First-principles data

WC-type NbN
functional: DFT (LDA)
remark: doubtful: it includes the strain energy of another functional's geometry
E_f: -1.56 eV per atom
experiment: NbN (phase not stated): formation enthalpy -237.42 kJ/mol, or -1.2304 eV/atom (298 K)